DFT results

| crystal | space group | case | method | remark | result |
|---|---|---|---|---|---|
| Nb$_{6}$Mo$_{5}$Mn(001) slab | Immm | 13.4 Å thin film | HISS | - | work function Φ 4.70 eV |
| Ta$_{5}$C$_{2}$N$_{3}$ | Cm | neutral C vacancy (V$_{C}$) (site 1 of 2), 30-atom supercell, elemental reference states | r²SCAN | - | formation energy 2.07 eV |
| Ta$_{3}$Mo$_{8}$(100) slab | C2/m | 11.3 Å thin film | SG4 | - | mean density of states in a window of roughly ±0.2 eV centred on E$_{F}$ 0.802 states/eV per atom |
| Sr3ZrAl2O9 | P-3m1 | neutral O vacancy (next to 1 Al and 1 Zr), 45-atom cell | r²SCAN | - | mean outward displacement of first-shell atoms from the defect site 0.177 Å; maximum displacement of a host atom from its unrelaxed position 0.230 Å |
| NbRh2Zn | I4/mmm | (100) surface, 8.1 Å film | optB88-vdW | - | work function Φ 4.79 eV |
| PtNi$_{5}$Al$_{6}$ | P4/mmm | neutral Al vacancy (V$_{Al}$) (site 2 of 3), 48-atom supercell | r²SCAN | - | mean density of states in a window of roughly ±0.4 eV centred on E$_{F}$ 0.408 states/eV per atom |
| Nb$_{2}$Ru$_{2}$Au | P4/mbm | neutral Nb antisite on the Au site (Nb$_{Au}$), 30-atom supercell, elemental reference states | HSE | doubtful: it includes the strain energy of another functional's geometry | formation energy 0.65 eV |
| Y$_{2}$RuIn$_{3}$ | P6$_{3}$/mmc | - | GGA-PBEsol | - | mean density of states in a window of roughly ±0.4 eV centred on E$_{F}$ 0.581 states/eV per atom |
| FeCo$_{3}$(100) slab | I4/mmm | 7.0 Å thin film | GGA-PBEsol | - | surface energy γ 2.93 J/m² |
| Ta$_{2}$VMo$_{3}$(101) slab | P4/mmm | 9.0 Å thin film | HSE | - | calculated energy gap 0.00 eV |
| Sc$_{2}$ZrIn(100) slab | I4/mmm | 8.8 Å thin film | HSE | - | calculated energy gap 0.00 eV |
| Ba$_{3}$SiO$_{5}$ | P-43m | Bi substituting for Si (Bi$_{Si}$), substituted fraction x = 1/4 | OFR2 | doubtful: it includes the strain energy of another functional's geometry | substitutional energy 7.40 eV |
| ZrS | - | slab cut parallel to the (100) plane, ca. 9 Å thick, outermost sulfur exchanged for oxygen | HISS | - | mean density of states in a window of roughly ±0.2 eV centred on E$_{F}$ 0.420 states/eV per atom |
| GaAl$_{3}$PSb$_{3}$ | R3m | - | PET-OMat-S (machine-learned potential) | - | elastic stiffness coefficient c$_{44}$ 25.81 GPa; Hill-averaged Poisson ratio 0.267; Vickers hardness predicted by an empirical model 4.341 GPa; longitudinal wave speed c$_{L}$ in a polycrystal 4.713 km/s; transverse sound velocity v$_{t}$ of the polycrystalline aggregate 2.659 km/s; Debye temperature from elastic constants 290.3 K |
| Ti$_{2}$Mo$_{2}$Se$_{7}$Te | Pm | - | r²SCAN | - | mean density of states in a window of roughly ±0.4 eV centred on E$_{F}$ 0.572 states/eV per atom |
| Tl$_{2}$TeCl$_{4}$IBr | I4 | - | HSE | - | ρ 4.781 g/cm³; mean nearest-neighbor separation 2.786 Å; a-axis lattice constant 7.446 Å; c 11.09 Å; mean nearest-neighbour distance of I 2.922 Å; mean nearest-neighbour distance of Br 2.723 Å |
| CoPt | - | (001) film, about 7 Å thick | GGA-PBEsol | - | mean density of states in a window of roughly ±0.2 eV centred on E$_{F}$ 1.187 states/eV per atom; DOS spin polarization near E$_{F}$ -52.62 %; maximum site-projected spin moment 1.868 μ_B |
| ZnSnPSb | Cc | - | GGA-PBEsol | - | Hill shear modulus 31.35 GPa; VRH Young's modulus 79.70 GPa; Hill-averaged Poisson ratio 0.271; longitudinal wave speed c$_{L}$ in a polycrystal 4.328 km/s; transverse sound velocity v$_{t}$ of the polycrystalline aggregate 2.425 km/s |
| YAg7Al5 | C2 | neutral Ag-on-Al antisite (site 2 of 3), 26-atom cell | HSE | - | mean density of states in a window of roughly ±0.4 eV centred on E$_{F}$ 0.273 states/eV per atom |
| Pb$_{2}$SnS$_{2}$Se | P1 | neutral native Sn interstitial (Sn$_{i}$), 36-atom supercell | HSE12s | - | calculated largest eigenvalue gap in the neighborhood of the Fermi level 0.564 eV; calculated HOMO-LUMO energy gap ΔE$_{HL}$ 0.564 eV |
| V$_{5}$Mn$_{6}$Si | Cmmm | - | GGA-PBEsol | - | volume 11.3 Å3/atom |
| MgCdHg$_{3}$O$_{5}$ | Cm | - | vdW-DF-C09 | - | mean density of states in a window of roughly ±0.4 eV centred on E$_{F}$ 0.140 states/eV per atom |
| Mo2V2S3Se5 | P3m1 | - | PBEsol+DMFT | - | largest lasting magnetic moment of any d shell in the paramagnetic regime 0.544 μ_B; largest instantaneous d-shell magnetic moment 1.860 μ_B |
| ScInGaN$_{3}$ | P3m1 | Zr substituting for Sc (Zr$_{Sc}$) (site 2 of 2), substituted fraction x = 1/6 | HISS | - | calculated largest eigenvalue gap in the neighborhood of the Fermi level 2.426 eV; calculated HOMO-LUMO energy gap ΔE$_{HL}$ 0.000 eV |
| HfZrS$_{3}$Te | P-3m1 | neutral Zr vacancy (V$_{Zr}$), 36-atom supercell, elemental reference states | rev-vdW-DF2 | doubtful: it includes the strain energy of another functional's geometry | formation energy 4.55 eV |
| Au$_{6}$CuSn$_{12}$(0001) slab | R-3 | 7.6 Å thin film | GGA-PBEsol | - | surface energy γ 0.50 J/m² |
| BaVRuO$_{6}$(11-20) slab | P312 | 7.7 Å thin film | r²SCAN | not the ground state | VBM depth below vacuum 5.36 eV |
| InGaS$_{3}$ | P6$_{1}$ | Ir substituting for In (Ir$_{In}$), substituted fraction x = 1/6 | r²SCAN | - | calculated HOMO-LUMO energy gap ΔE$_{HL}$ 0.116 eV |
| Nb$_{2}$WSi$_{6}$ | C222 | neutral W vacancy (V$_{W}$), 36-atom supercell | r2SCAN+SOC | - | mean density of states in a window of roughly ±0.4 eV centred on E$_{F}$ 0.301 states/eV per atom |
| ZrNb$_{2}$C$_{2}$ | Immm | - | GGA-PBEsol | - | formation energy from the elements -0.72 eV/atom |
| MgIrCoAl | F-43m | Zn substituting for Co (Zn$_{Co}$), substituted fraction x = 1/8 | r²SCAN | - | mean density of states in a window of roughly ±0.4 eV centred on E$_{F}$ 0.300 states/eV per atom; DOS spin polarization near E$_{F}$ -10.55 %; net spin magnetic moment per cell 1.485 μ_B; maximum site-projected spin moment 1.452 μ_B |
| AgCu$_{2}$Al$_{4}$ | I4mm | Mn substituting for Cu (Mn$_{Cu}$) (next to 8 Al and 4 Cu), substituted fraction x = 1/10 | DFT-LDA | - | mean density of states in a window of roughly ±0.4 eV centred on E$_{F}$ 0.402 states/eV per atom; DOS spin polarization near E$_{F}$ -8.07 % |